Computed values

Crystal  Symmetry  Theory  Result
PaZrSe4  C2/m  r²SCAN+rVV10  E_exf 16.6 meV Å⁻²; per-atom exfoliation energy 75 meV/atom; exfoliation energy for a more favorable stacking order 17.5 meV Å⁻²; work function W of the 2D sheet 4.83 eV; single-layer total magnetization 1 μB per formula unit
AuAsO4  Cc  r²SCAN+rVV10  E_exf 20.7 meV Å⁻²; per-atom exfoliation energy 58 meV/atom; monolayer IP 7.96 eV; electron affinity of the monolayer 5.66 eV
MnICl  P21/c  r²SCAN+U+rVV10  E_exf 10.9 meV Å⁻²; per-atom exfoliation energy 48 meV/atom; monolayer IP 6.49 eV
Ni5SiTe2  I4/mmm  r²SCAN+rVV10  E_exf 29.6 meV Å⁻²; per-atom exfoliation energy 48 meV/atom; single-layer electronic density of states at the Fermi energy 0.52 per eV per atom; work function W of the 2D sheet 4.21 eV; out-of-plane distance between a layer's outermost nuclei 6.70 Å
Ni3PtSe8  R-3m  r²SCAN+rVV10  E_exf 22.7 meV Å⁻²; per-atom exfoliation energy 83 meV/atom; exfoliation energy for a more favorable stacking order 27.4 meV Å⁻²
Co3PtTe8  C2/m  r²SCAN+rVV10  E_exf 38.2 meV Å⁻²; per-atom exfoliation energy 162 meV/atom; exfoliation energy for a more favorable stacking order 38.4 meV Å⁻²; single-layer electronic density of states at the Fermi energy 0.49 per eV per atom; work function W of the 2D sheet 5.17 eV
ZrS2  R-3m  r²SCAN+rVV10  E_exf 15.9 meV Å⁻²; per-atom exfoliation energy 62 meV/atom; exfoliation energy for a more favorable stacking order 17.9 meV Å⁻²; monolayer IP 6.80 eV
CdC10N2H8Br2  Cmmm  r²SCAN+rVV10  E_exf 17.8 meV Å⁻²; per-atom exfoliation energy 35 meV/atom; monolayer IP 5.40 eV; electron affinity of the monolayer 3.81 eV